First-principles data

Formula, Symmetry, Theory, Nb 4d PDOS at EF (states/eV/Nb atom), Ru 4d PDOS at EF (states/eV/Ru atom), Ge 4s PDOS at EF (states/eV/Ge atom), Ge 4p PDOS at EF (states/eV/Ge atom)
orthorhombic Nb2Ru5Ge, Pbam, r2SCAN meta-GGA, 0.28, 0.79, 0.036, 0.16